Calculated properties

PBEsol on HSE06 geometries run on diamond cubic Si, defect pair of iron at an interstitial site and a substitutional aluminum atom, charge +1, spin 2, about Cs symmetry, nucleus: Si with 4 Si at 2.34 to 2.41 Å and 1 Fe at 2.47 Å, 2.47 Å from the atom with the most spin, mean of 2 alike (remark: the isotropic part lacks core polarization) finished: isotropic ²⁹Si hyperfine coupling a = 1.96 MHz, axial ²⁹Si hyperfine coupling b (A∥ = a + 2b) = 1.09 MHz